Cu6Zn2N [Fm-3m] by HSE06 (remark: without LO-TO splitting) → highest zone-center phonon 500 cm-1
FrRbK2OBr2 [I4mm, No. 107], in the FrRbK2OI2 lattice by r2SCAN+D3(BJ)-ATM → calculated smallest direct gap 1.361 eV
La3N2S [P-3m1, No. 164] by MACE-MPA-0 (machine-learned potential) (remark: without LO-TO splitting) → highest zone-center phonon 310 cm-1
BeZnS2 [P-4m2], -3% biaxial strain in the (001) plane by PBEsol → energy relative to the unstrained cell 13.05 meV/atom, mean in-plane stress, positive in tension -4.136 GPa
HfTiNbN3 [I4mm, No. 107], under an applied pressure of 3 GPa by PBEsol → density of states within about 0.2 eV of the Fermi level 0.380 states/eV per atom
La2S2Te [Immm, No. 71] by PET-OMAD-S (machine-learned potential) → volume 35 Å³/atom
LaPdZnPb2 [I-4m2, No. 119] by r2SCAN (remark: without LO-TO splitting) → highest zone-center phonon 154 cm-1
Ca2SiTe4 [I-42m, No. 121] by r2SCAN → volume 42 Å³/atom